| Compound | Method | Remark | log₁₀(compensating charge density/cm⁻³) |
|---|---|---|---|
| as-grown Si:Ga (Ga concentration 10^19.42 cm⁻³, growth at 1200 °C) | r²SCAN | an upper limit | 12 |